Calculated properties

interstitial O near the interface of amorphous ZrO2 on amorphous Al2O3, 4.4 Å into the amorphous ZrO2 from interface 2, bonded to 2 O + 1 Zr at charge +2, bonded to 3 Zr at charge -2
functional: HSE06
remark: one site in one model
total spin magnetization in charge state +1: 1 Bohr magnetons
shortest interatomic distance from the O atom to a bonded neighbor, O, charge state +1: 1.297 Å
net atomic charge on the O atom from IAO population analysis, charge state +1: -0.22 e
max. Hirshfeld spin per atom (O, q = +1): 0.51 Bohr magnetons

Ti₂AlC (P6₃/mmc), nitrogen interstitial migration, transport along [001], the axis of lowest mobility
functional: PBEsol + harmonic transition-state theory on rescaled r2SCAN geometries and vibrations
remark: not checked against measurements; most of the impurity would be trapped at vacancies, so a measured diffusivity would be lower; reaching this path from the most stable site may cost more
log10 of the diffusion coefficient in m²/s at 100 °C: -50.2
log10 of the diffusion coefficient in m²/s at 400 °C: -30.0
log10 of the diffusion coefficient in m²/s at 800 °C: -20.7
Arrhenius activation energy E_a of diffusion at 400 °C: 3.35 eV
log10 of the diffusion pre-exponential factor D_0 (m²/s) at 400 °C: -5.0

α-quartz SiO2(10-10) with 7.6 vicinal silanols per nm², band of the O-H stretch of weakly hydrogen-bonded OH bonded to Si (3 modes per cell) at the reacting site before the step O-H* + HfCl4 → O-HfCl3* + HCl, 1.3 nm² cell
functional: r2SCAN+rVV10
remark: such values missed their lab check in r2SCAN+rVV10
intensity-weighted mean harmonic frequency: 3633 cm⁻¹
harmonic wavenumber after deuteration (H → D): 2648 cm⁻¹

Re adatom on Pt(111)
functional: r2SCAN+rVV10
remark: this method missed its lab check on barriers; the program warned about an electronic state
surface exchange barrier: 0.841 eV

Y/H co-substituted polar orthorhombic Hf₀.₅Zr₀.₅O₂, Y at 6.25% of the cation sublattice and H at 3.12% of the anion sublattice, fully relaxed, one Hf₁₅Zr₁₅Y₂O₆₂H₂ SQS, lowest unconstrained polarization switching pathway found for 32 f.u.
functional: r2SCAN
remark: not checked against measurements
energy barrier for polarization reversal: 50.4 meV per formula unit

amorphous In-Ga oxide (In:Ga = 1:5), Ga atom (bonded to 4 O; 3.00 Å from the defect) at interstitial H (charge -1; as H on metal; nearest metals Ga at 1.6 Å, Ga at 2.3 Å, Ga at 2.4 Å, Ga at 2.8 Å and Ga at 3.0 Å)
functional: HSE06 on r2SCAN geometries
remark: such values missed their lab check; a learned potential made the glass; usually not the lowest form at this charge
C_Q (e²qQ/h) of ⁷¹Ga: -21.3 MHz

a free-standing (101) film of 6 cation layers cut from tetragonal (P42/nmc) ZrO2, indexed on a 3.6 × 3.6 × 5.2 Å cell, bare, doped with 1 Ta for Zr and 1 N for O per 45 Å² cell, dopants in the middle layers
functional: r2SCAN+rVV10
remark: not checked against measurements
average ECN of Ta: 4.5
mean Ta bond distance: 1.968 Å
average net Bader charge per Ta atom: 2.84 e
⟨N_cat⟩ of N: 4
mean N bond distance: 2.170 Å
average net Bader charge per N atom: -1.61 e

orthorhombic Sb₂Se₃, chromium interstitial
functional: r2SCAN+rVV10 with HSE06 band edges
remark: a lower state may be missing; a further charge may be stable
most positive thermodynamically stable charge state: 3 e

ZnTe (F-43m), Ca on Zn's site
functional: r2SCAN+rVV10 with HSE06 band edges
sole stable charge state: 0.00 e

near-interfacial V_O in an amorphous La₂O₃/SiO₂ bilayer, both layers amorphous, interface 1, depth 4.4 Å into a-SiO₂, 2 silicon neighbors
functional: HSE06
remark: one site in one model
total spin magnetization in charge state +1: 1 Bohr magnetons
smallest Si-Si interatomic distance across the vacant site (charge state +1): 3.96 Å
max. Hirshfeld spin per atom (Si, q = +1): 0.69 Bohr magnetons

amorphous Na2Si2O5, reaction Si-O + HF → Si-F + H-O of one molecule with one Si-O bond, at one 1.67 Å bond picked as typical, with the attacked Si bonded to 4 O, and the leaving O to 2 Si at an angle of 128° to the bond
functional: PBE0-D3(BJ) on r2SCAN+rVV10 geometries
remark: a learned potential made the glass
calculated gamma-point energy gap of the simulation cell before exposure to the molecule: 5.85 eV
calculated reactant-state energy gap of the cell at the Gamma point (molecule alongside): 6.00 eV
calculated Γ-point electronic gap of the cell in the reaction's final state: 5.95 eV

the gas-phase ligand exchange MoH2(EtCp)2 + SiH3N(CH3)2 → MoH(N(CH3)2)(EtCp)2 + SiH4
functional: ωB97M-V//ωB97X-D3(BJ)
remark: not checked against measurements
reaction enthalpy ΔH_r (298 K): 78.6 kJ mol⁻¹
molar Gibbs energy change on reaction at 100 °C and a pressure of 1 bar: 99.5 kJ mol⁻¹
molar Gibbs energy change on reaction at 200 °C and a pressure of 1 bar: 104.9 kJ mol⁻¹
molar Gibbs energy change on reaction at 300 °C and a pressure of 1 bar: 110.1 kJ mol⁻¹
molar Gibbs energy change on reaction at 400 °C and a pressure of 1 bar: 115.3 kJ mol⁻¹

a-InGaZnO₄ surface, OH coverage 6.9 nm⁻², etch step *Zn + *OH + HF(g) + NH3(g) → *Zn-F + H2O(g) + NH3(g) (HF turning OH into H2O, with NH3 as the proton's relay, with its F going to Zn), cell area 1.16 nm²
functional: RPBE//r2SCAN+rVV10
remark: not checked against measurements; a better way to the gas may need less; one patch of a glass that a learned potential made; the product is barely a minimum; the surface is metastable, as it has a lower form
desorption energy of the two gaseous products together: 1.15 eV

3-atom Ti cluster on clean Si(100), p(2×2) asymmetric-dimer reconstruction, lowest-energy isomer identified, without surface reaction
functional: rev-vdW-DF2
remark: the same calculation in r2SCAN+rVV10 missed its lab check; may include a change of the surface itself; an atom lies within the surface; the intact adatom is only metastable; rests on an intact structure that is metastable against reacting with the surface; the flat form isn't level
energy per atom to break the cluster up completely into isolated adatoms on the surface: -0.20 eV
energy to remove one atom from the cluster as an isolated adatom: 0.40 eV

bond scission SiHCl₃* → SiCl₃* + H* on Ru/Si-terminated CsCl-structure RuSi(110) bearing 2.1 coadsorbed trimethylenemethane per nm², 0.97 nm² cell, tmm: trimethylenemethane
functional: rev-vdW-DF2
remark: this method missed its lab check on clean surfaces' barriers; a lower path may have been missed; any barrier to entering the layer is left out
apparent activation energy relative to the gas-phase reactant: -0.37 eV

GaSe-type Ga₂SeTe homobilayer with Se-terminated inner faces, Te-terminated outer faces and Ga pairs mid-layer, sliding from the AbbA BccB to the AbbA CaaC stacking, sites labeled bottom to top, uppercase for anions and lowercase for cations
functional: r2SCAN+rVV10
remark: this method missed its lab check
shear domain-wall width w from the Frenkel-Kontorova (FK) model: 4.03 nm

h-BN (P6₃/mmc), silicon-on-boron substitution neighboring a beryllium-on-boron substitution, at the measured lattice, charge +1, spin 1/2, about C1 symmetry, nucleus: N with 2 B at 1.45 to 1.46 Å and 1 Be at 1.58 Å, with the most spin
functional: PBEsol on HSE06 geometries
isotropic part of the nitrogen-14 hyperfine tensor: 6.67 MHz
¹⁴N anisotropic hyperfine constant b (A∥ = a + 2b): 14.9 MHz
quadrupolar coupling constant C_Q for nitrogen-14: 3.42 MHz
N↑ − N↓ in the atom's Voronoi cell: 0.308 electrons

bare cubic TaN(100), distorted, O atom (bonded to O, and to Ta of the surface; one of 2 alike) of intact adsorbed O3, coverage 0.65 per nm²
functional: RPBE ΔSCF on r2SCAN+rVV10 geometries
remark: its lab check passed, but had no case like this; the thin slab distorts; the surface is metastable, as it has a lower form; the slab is probably too thin, so it may be 0.4 eV off; at best metastable, as a reacted form is lower
O 1s binding energy (referenced to the Fermi level, calibrated to one measured line): 531.21 eV

Ru migration along the coincidence-lattice interface of Cu(111) with Si-terminated 3C-SiC(111), near-coincidence 13:9 cell, rotated through 13.9°, SiC layer under -1.4% and -1.4% in-plane strain
functional: PBEsol
remark: the same calculation in r2SCAN missed its lab check; an idealized interface
substitutional Ru energy relative to the most stable Ru site there: 0.00 eV

In-Lu co-doped wurtzite AlN with 4.17% In and 4.17% Lu on the cation sites, fully relaxed, single Al₄₄In₂Lu₂N₄₈ SQS
functional: r2SCAN+rVV10
mean net Bader charge of N: -2.44 e

2H-AlN, scandium-on-aluminum substitution neighboring a lithium-on-aluminum substitution, charge -1, spin 1/2, about Cs symmetry, nucleus: Al with 4 N at 1.88 to 1.91 Å, 2.92 Å from the atom with the most spin
functional: PBEsol on HSE06 geometries
remark: the isotropic part lacks core polarization
²⁷Al Fermi contact coupling A_iso: 7.21 MHz
²⁷Al dipolar hyperfine coupling b (A_∥ = a_iso + 2b): 0.39 MHz

reaction Si2H6* → 2 SiH3* on Ni-terminated δ-Ni2Si(100) (axes b < a < c) precovered with 2.9 CH2CHCH2 per nm², A = 1.05 nm²
functional: harmonic transition-state theory on RPBE//rev-vdW-DF2
remark: the layer rearranges into a higher form than its reference, and a lower one may exist; only an estimate, as no saddle converged
common logarithm of the rate constant of the back reaction in s⁻¹ per site, at 300 °C and unit coverages: 4.0
log10 of the reactive sticking coefficient at 300 °C, neglecting site blocking by the layer: -6.9

monoclinic ZrO₂ (P2₁/c), nitrogen-on-oxygen substitution neighboring a gallium-on-zirconium substitution, charge +1, spin 1/2, on the O site with 3 Zr at a mean 2.09 Å, about C1 symmetry, nucleus: O with 3 Zr at 2.03 to 2.19 Å, 2.84 Å from the atom with the most spin
functional: r2SCAN on HSE06 geometries
remark: this charge is never the stable one
C_Q(¹⁷O): 0.66 MHz
N↑ − N↓ in the atom's Voronoi cell: 0.021 electrons

rutile TiO₂, iridium-on-titanium substitution, charge +1, spin 1, about D2h symmetry, nucleus: Ti with 6 O at 1.88 to 2.05 Å, 3.61 Å from the atom with the most spin, mean of 4 alike
functional: HSE06
N↑ − N↓ in the atom's Voronoi cell: 0.004 electrons
atomic p spin population ρ_p (PAW sphere): 0.001 electrons
atomic d spin population ρ_d (PAW sphere): 0.002 electrons